{"compound": "cubic SnMoNb6", "space_group": "Pm-3", "method": "HSE06", "E_f [eV/atom]": -0.15}
{"compound": "Cs2LiGaF6", "space_group": "Fm-3m", "method": "PBEsol", "E_f [eV/atom]": -2.81}
{"compound": "tetragonal Tl2HSBr", "space_group": "P4mm", "method": "PBEsol", "E_f [eV/atom]": -0.47}
{"compound": "In2Ga3N2As3", "space_group": "Imm2", "method": "PBEsol", "E_f [eV/atom]": -0.05}